First-principles data

formula & space group & system & experiment & functional & remark & result \\
\hline
Li2Pd3O4 & Immm, No. 71 & - & - & MS1 & - & formation energy -1.06 eV per atom \\
Zr2GeSiO8 & C2/m & - & - & PBEsol & - & formation energy -2.72 eV per atom \\
V2CGe & P63/mmc & - & - & r²SCAN & - & density of states within about 0.2 eV of the Fermi level 0.610 states/eV per atom \\
ZrTaB4 & Immm, No. 71 & - & - & LDA & - & density of states within about 0.2 eV of the Fermi level 0.221 states/eV per atom \\
NbOCl2Br & C2/m & at 4 GPa & - & HSE06+D3(BJ) & - & lowest optical phonon at the zone centre (negative if imaginary) -99.02 cm⁻¹ \\
PdNiIn2 & Fm-3m, No. 225 & - & - & PBEsol+DMFT & - & largest lasting moment of a d shell in the paramagnet 0.059 μB; largest instantaneous moment of a d shell 0.930 μB; mass enhancement of the quasiparticles 1.177 \\
WRh & P4/mmm & - & - & r²SCAN & - & density of states within about 0.2 eV of the Fermi level 0.458 states/eV per atom; mean Fermi velocity 7.555 10⁵ m/s; shear modulus (Hill average) 164.1 GPa; Young's modulus (Hill average) 419.9 GPa; elastic constant C11 640.6 GPa; elastic constant C12 103.8 GPa \\
ordered Ga0.8Al0.2Sb & Imm2, No. 44 & applied [001]–[010] shear of +4.5% & - & MACE-MPA-0 (machine-learned potential) & without LO-TO splitting & highest zone-center phonon 289 cm⁻¹ \\
rock-salt BaTe & Fm-3m & - & - & r²SCAN & - & hole mass (harmonic mean over directions) 0.428 m_e \\
RbCa2TaO5 & Immm & - & - & HSE06 & - & elastic Debye temperature 463.3 K \\
rock-salt tin selenide & - & - & SnSe (phase not stated): band gap = 0.9 eV (indirect, bulk) & BEEF-vdW & - & theoretical band gap 0.00 eV \\
TaNbBi2O10 & Amm2, No. 38 & - & - & PBEsol & - & volume 18.1 Å³ per atom \\
Ba6SrCa2Zn3 & Cmm2, No. 35 & (001) in-plane biaxial strain of +1.5% & - & r²SCAN & - & lowest optical phonon at the zone centre (negative if imaginary) 27.40 cm⁻¹ \\
MgZn2Se2Te & Cm, No. 8 & - & - & r²SCAN & without LO-TO splitting & highest zone-center phonon 290 cm⁻¹ \\
AgNi2Sn & P4/mmm, No. 123 & - & - & PBEsol & - & lowest optical phonon at the zone centre (negative if imaginary) 76.84 cm⁻¹ \\
La2ZrScGe2 & Immm & at 8 GPa & - & PBEsol & - & theoretical band gap 0.00 eV \\